compound; space group; method; result
orthorhombic Fe3Te2Se; Cmm2, no. 35; r²SCAN+rVV10; "iron 3d occupation number per atom 6.6; centroid of the occupied Fe 3d PDOS (E_VBM = 0) -3.25 eV; tellurium 5s occupation number per atom 1.9; centroid of the occupied Te 5s PDOS (E_VBM = 0) -11.86 eV; tellurium 5p occupation number per atom 4.5; centroid of the occupied Te 5p PDOS (E_VBM = 0) -3.41 eV"
rhombohedral Mg2Pt3Ge2; R3m, no. 160; r2SCAN; "platinum 5d occupation number per atom 9.2; Pt 5d-band center vs. E_F (occupied states) -3.96 eV; germanium 4s occupation number per atom 1.6; Ge 4s-band center vs. E_F (occupied states) -9.18 eV; germanium 4p occupation number per atom 3.1; Ge 4p-band center vs. E_F (occupied states) -4.32 eV"
triclinic C12H20N4O12P4; P-1, no. 2; r²SCAN+rVV10; "band-gap shift per unit pressure 74.1 meV/GPa; calculated volumetric deformation potential of the energy gap -1.46 eV; calculated hydrostatic deformation potential of the lowest direct gap (dE/d ln V) -1.31 eV; bulk modulus 19.6 GPa"
rhombohedral Sr2Fe3Sb(PO4)6; R3, no. 146; r²SCAN+U; calculated VBM–CBM gap 2.84 eV